[DFT-PBEsol] antipolar orthorhombic (Pbca) Hf0.5Zr0.5O2, clamped to the polar phase's (101) plane at -1% biaxial strain, in its own lowest orientation, one quasi-random Hf16Zr16O64 cell (remark: not checked against measurements): calculated band gap = 3.98 eV
[HSE06 on r2SCAN+rVV10 geometries] rock-salt MgO with 2 Ti for Mg and 2 Mg vacancies per 16 formula units, lowest-energy config. found, stress = 0, SG C2/m (remark: not checked against measurements): calculated band gap = 4.61 eV
[HSE06 on r2SCAN+rVV10 geometries] antipolar orthorhombic (Pbca) ZrO2, clamped to the polar phase's (011) plane at -2% biaxial strain, in its own lowest orientation (remark: not checked against measurements): calculated band gap = 5.51 eV
[HSE06 on r2SCAN+rVV10 geometries] monoclinic ZrO2, space group P21/c, doped with aluminum (12.5% of cation sites) and containing 3.12% compensating oxygen vacancies, on a (001) polar-phase template at 0% epitaxial strain, in its own energetically favored orientation, one Zr28Al4O62 quasirandom configuration (remark: not checked against measurements): calculated band gap (counting any defect levels) = 5.28 eV
[HSE06 on r2SCAN+rVV10 geometries] bilayer of GaSe-type GaInS2 (S-In-Ga-S from the bottom) on ZrS2 in AbC AbbA stacking, stacking written from the bottom layer up, anion sites capitalized, lattice mismatch fully accommodated by strain (remark: not checked against measurements): calculated band gap = 1.90 eV
[DFT (LDA)] Gd-doped polar orthorhombic ZrO2 (Pca2₁) with Gd on 12.5% of cation sites and charge-compensating vacancies on 3.12% of O sites, film orientation (001), +2% biaxial strain, Zr28Gd4O62 simulation cell, one quasi-random structure (remark: not checked against measurements; a more distorted form of the stress-free polar phase is lower; 4f levels left out): calculated band gap (counting any defect levels) = 3.42 eV
[HSE06 on r2SCAN+rVV10 geometries] a bilayer of MoSSe (S-Mo-Se from the bottom) on MoSSe (Se-Mo-S from the bottom) in AbA BcB stacking, under a vertical pressure of 4 GPa, sites lettered from the bottom, anions in capitals (remark: not checked against measurements): calculated band gap = 1.02 eV
[HSE06 on r2SCAN+rVV10 geometries] Cr-doped polar orthorhombic Hf0.5Zr0.5O2 (Pca2₁) with Cr on 12.5% of cation sites and charge-compensating vacancies on 3.12% of O sites, no applied stress, Hf14Zr14Cr4O62 quasirandom supercell (one configuration), homogeneous reversal via polar-spacer layer interchange: calculated band gap (at the transition state) = 3.85 eV
[DFT (r2SCAN)] m-phase Hf0.5Zr0.5O2 (P21/c) containing aluminum at 6.25% and tantalum at 6.25% of all cations, on a (001) polar-phase template at 0% epitaxial strain, in its own energetically favored orientation, one Hf14Zr14Al2Ta2O64 quasirandom configuration (remark: not checked against measurements): calculated band gap (counting any defect levels) = 4.08 eV
[HSE06 on r2SCAN+rVV10 geometries] α-In2Se3-type monolayer of AlGaSeTe2 with Te-Al-Se-Ga-Te stacking from the bottom, polar initial geometry, 4-coordinated metal lower and 6-coordinated metal upper, then relaxed (remark: not checked against measurements; the polar form is unstable; another form is lower than the polar one): calculated band gap = 1.20 eV
[HSE06 on r2SCAN+rVV10 geometries] GaN with 33.3% cation-site Gd doping in the layered-hexagonal (h-BN-type) phase, layers held planar, film constrained in plane to the (0001) net of the wurtzite phase, equibiaxial strain 0%, alloy modeled by one Ga32Gd16N48 SQS (remark: this method missed its lab check; 4f levels left out): calculated band gap (counting any defect levels) = 2.42 eV
[HSE06 on r2SCAN+rVV10 geometries] ZB Zn0.67Mg0.33O containing 4.17% strontium (cation basis), fully relaxed, single Zn30Mg16Sr2O48 SQS (remark: this method missed its lab check): calculated band gap (counting any defect levels) = 3.27 eV
[HSE06 on r2SCAN+rVV10 geometries] Gd-doped polar orthorhombic Hf0.5Zr0.5O2 (Pca2₁) with Gd on 6.25% of cation sites and charge-compensating vacancies on 1.56% of O sites, (001) epitaxial film, biaxial strain of +2%, alloy modelled by one Hf15Zr15Gd2O63 SQS, spatially uniform switching where the spacer layers turn polar and the polar layers turn into spacers (remark: 4f levels left out): calculated band gap (at the transition state) = 4.87 eV
[HSE06 on r2SCAN+rVV10 geometries] polar orthorhombic (Pca21) Hf0.5Zr0.5O2 with Mg on 6.25% of the cation sites and Ta on 12.5% of the cation sites, stress-free, one quasi-random Hf13Zr13Ta4Mg2O64 cell, uniform polarization reversal through the tetragonal structure (remark: the tetragonal structure is distorted): calculated band gap (at the transition state) = 5.20 eV
[HSE06 on r2SCAN+rVV10 geometries] rock-salt SrO with 8 Ba for Sr in 16 formula units, one quasi-random cell, stress-free, space group P1 (remark: not checked against measurements): calculated band gap = 3.67 eV
[HSE06 on r2SCAN+rVV10 geometries] La-doped polar orthorhombic HfO2 (Pca2₁) with La on 12.5% of cation sites and charge-compensating vacancies on 3.12% of O sites, (111) film, 0% biaxial strain, one Hf28La4O62 SQS, lowest-barrier unconstrained switching path found, 32 f.u.: calculated band gap (at the transition state) = 5.30 eV
[HSE06 on r2SCAN+rVV10 geometries] anatase cell of 16 TiO2 units with erbium replacing 1 of the titanium atoms and 1 H in the interstices, unstressed, most stable arrangement identified, Pm space group (remark: not checked against measurements; 4f levels left out): calculated band gap = 3.73 eV
[DFT (LDA)] Ce-doped polar orthorhombic HfO2 (Pca2₁) with Ce on 6.25% of cation sites, film orientation (001), +3% biaxial strain, Hf30Ce2O64 simulation cell, one quasi-random structure (remark: not checked against measurements): calculated band gap (counting any defect levels) = 2.01 eV
[HSE06 on r2SCAN+rVV10 geometries] wurtzite AlN with Be on 25% of the cation sites and Si on 25% of the cation sites, stress-free, one quasi-random Al24Be12Si12N48 cell, lowest unconstrained path found for polarization reversal in 48 formula units: calculated band gap (at the transition state) = 4.87 eV
[rev-vdW-DF2 with spin-orbit coupling] bilayer of one GaSe-type AlTe layer on one polar α-In2Se3-type In2S3 layer, 1×1-on-1×1 cell matching, polar layer strained to fit, polarization pointing away from the AlTe overlayer (GaSe type) on its sixfold side (remark: not checked against measurements; rough, as the gap is nearly or fully closed): calculated band gap = 0.05 eV
[HSE06 on r2SCAN+rVV10 geometries] TiO2:La,P (α-PbO2 type, 1 La_Ti + 1 P_Ti per 16 f.u.), energetically preferred among sampled configurations, mechanically free, P1 structure (remark: not checked against measurements; the α-PbO2-type cell is partly reconstructed; the α-PbO2-type cell's phonons weren't tested): calculated band gap = 4.21 eV
[DFT-PBEsol] perovskite SrZrO3 with 1 Mg for Zr and 1 O vacancy in 8 formula units, lowest arrangement found, stress-free, space group P1 (remark: not checked against measurements): calculated band gap = 3.13 eV
[HSE06 on r2SCAN+rVV10 geometries] polar orthorhombic (Pca21) Hf0.5Zr0.5O2 with uncompensated vacancies on 1.56% of the O sites, (111) film at 0% biaxial strain, one quasi-random Hf16Zr16O63 cell, uniform polarization reversal through the tetragonal structure: calculated band gap (at the transition state) = 2.30 eV
[HSE06 on r2SCAN+rVV10 geometries] wurtzite-type GaN with zinc substituted on 37.5% and molybdenum on 12.5% of the cation sites, unstressed, one Ga24Zn18Mo6N48 SQS, uniform polarity inversion across the flat-layer hexagonal state (remark: a structure wasn't relaxed in its final electronic state; a structure has almost no gap, so the k-mesh may be too coarse; an electronic state is unsure): calculated band gap (at the transition state) = 0.60 eV